Simulation summary

Formula & Space group & Case & Functional & Result \\
\hline
CHf$_{4}$O$_{3}$ & Pmmm, no. 47 & lattice fixed to that of Hf$_{4}$CN$_{3}$ & PBE & calculated band gap 0.00 eV \\
ordered Ga$_{1.5}$In$_{0.5}$O$_{3}$ & R3, no. 146 & - & revPBE & atomic volume 11.2 Å^3/atom \\
8H-zinc(II) sulfide & - & (10$\bar{1}$0) plane strained biaxially by -0.5% & Stillinger-Weber (force field) & E$_{strain}$ 0.321 meV atom⁻¹; mean in-plane normal stress in the tension-positive convention -0.521 GPa \\
ordered Ga$_{0.8}$In$_{0.2}$As & R3m, no. 160 & - & PET-OMAD-S (machine-learned potential) & minimum optical phonon frequency ω$_{min}$ at the Γ point (imaginary modes negative) 34.66 1/cm \\